Calculated properties

Crystal & System & Method & Remark & Cr 2p3/2 binding energy (referenced to the vacuum level of the adsorbate-free surface, calibrated to one measured line) [eV] \\
\hline
β-Si3N4(0001) with 6.0 NH2 and 6.0 NH per nm² & Cr atom (in C5CrO5; bonded to 5 C, and to N of the surface) of the adsorbed product of the step Cr(CO)6 → Cr(CO)5* + CO, coverage 0.67 per nm² & r2SCAN ΔSCF on r2SCAN+rVV10 geometries & its lab check passed, but had no case like this; its calibration, in a metal, may not carry over; the product may have lower forms; less sure for a transition metal in a compound & 579.01 \\